dissociation of adsorbed BF3 into adsorbed BF2 and F on Ru(0001) by harmonic transition-state theory on optB88-vdW//rev-vdW-DF2 (remark: the same calculation in rev-vdW-DF2 missed its lab check on barriers) → log10 of the forward rate constant in s⁻¹ at 200 °C 4.3, log10 of the forward rate constant in s⁻¹ at 300 °C 5.5, log10 of the forward rate constant in s⁻¹ at 400 °C 6.4, common logarithm of the rate constant of the back reaction in s⁻¹ per site, at 300 °C and unit coverages 10.8, log₁₀ of the surface reaction probability per collision from the gas phase at 300 °C -6.9
SiHOH* dissociation into OH* and SiH* on Mo(111) by harmonic transition-state theory on rev-vdW-DF2 (remark: this method missed its lab check on barriers) → log10 of the forward rate constant in s⁻¹ at 200 °C 9.4, log10 of the forward rate constant in s⁻¹ at 300 °C 10.1, log10 of the forward rate constant in s⁻¹ at 400 °C 10.6, common logarithm of the rate constant of the back reaction in s⁻¹ per site, at 300 °C and unit coverages 7.2